Within PBE+D3(BJ), a 2D form of tantalum disulfide (bilayer, parallel stacking, S over Ta) is found to have a work function of 5.94 eV.